First-principles data

Q: What does PET-OMat-S (machine-learned potential) give for AgSi2As3 [Cc]?
A: The ΔH$_f$ is 0.02 eV/atom.